PBEsol run on Pb3MgS3Se (R3m, No. 160) finished: lowest optical phonon at the zone centre (negative if imaginary) = 40.76 cm⁻¹
r2SCAN run on CoZr2Si2 (C2/m, No. 12), uniaxial strain ε = -0.8% along [010] finished: volume = 16 Å³ per atom
PBEsol+DMFT run on AlRuTa (Cmcm, No. 63) finished: largest lasting moment of a d shell in the paramagnet = 0.045 μB, largest instantaneous moment of a d shell = 1.488 μB, mass enhancement of the quasiparticles = 1.051
PBEsol run on RuV2 (C2/m, No. 12) finished: lattice constant a = 4.167 Å, lattice constant b = 4.171 Å, lattice constant c = 4.935 Å, density = 8.664 g/cm³, mean distance to the nearest neighbour = 2.547 Å, mean distance from V to its 8 nearest neighbours = 2.556 Å